Computed values

Formula & Space group & System & Theory & ΔE$_{sub}$ [eV] \\
\hline
In$_{3}$N$_{2}$As & No. 156 & As-site Ge (GeAs) (site 2 of 2), on 1 of 6 sublattice sites & MACE-MPA-0 (machine-learned potential) & 0.70 \\